Calculated properties

With TPSS, we obtain for neutral Y on the Al site (YAl) (9-fold site) in Al5PdY3 (space group #157) (27-atom cell) a N(E) within ~0.4 eV of EF of 0.468 states/eV per atom.